Simulation summary

r²SCAN ΔSCF run on diamond-cubic Ge in Fd-3m, vacancy–F complex (V_Ge–F_i), at the measured lattice, charge -3, atom: Ge with 4 Ge at 2.47 to 3.07 Å and 1 F at 2.67 Å, 2.0 Å from the defect (remark: such values missed their lab check; one k-point can split like atoms by about 0.3 eV) finished: Ge 2p binding energy shift with respect to the pristine bulk = -1.28 eV, initial-state contribution to the Ge 2p core-level shift relative to the perfect crystal = -1.25 eV, core-hole screening component of the germanium 2p XPS chemical shift vs. the defect-free crystal = -0.03 eV
r²SCAN+rVV10 run on (101)-oriented alpha-cristobalite SiO2 with 4.9 Q3 Si-OH surface sites per nm², band of the antisymmetric C-H stretch of CH3 bonded to C (8 modes per cell) at the reacting site after the step O-SiMe3* + [AlMe2(OiPr)]2 → O-Al2Me3(OiPr)2* + SiMe4 (earlier: SiMe3(NMe2) binds at O-H and loses NMe2 as HNMe2), A_cell = 1.6 nm² (remark: not checked against measurements; the product may have lower forms) finished: out-of-plane IR intensity per cell = 18 km/mol